1. tetragonal PtNi2CuRu4 (space group P4mm): MACE-MPA-0 (machine-learned potential) bulk modulus B_0 254 GPa
2. Cu2HgSiSSe3 (space group Cm): DFT (r2SCAN) bulk modulus B_0 69 GPa